{"compound": "GdCu2P2", "space_group": "I4/mmm", "method": "SevenNet-l3i5 (machine-learned potential)", "K0 [GPa]": 108}
{"compound": "MnCo3Pd2Ni2", "space_group": "P-4m2", "method": "DFT (LDA)", "K0 [GPa]": 217}